First-principles data

Q: What does the study of a defect (r2SCAN, along one configuration coordinate) give for La-site Ca (Ca_{La}) in orthorhombic La2 Mg1 O4 in Cmce?
A: The defect Huang-Rhys factor S is 24.7 and the acceptor emission bandwidth at RT is 0.70 eV.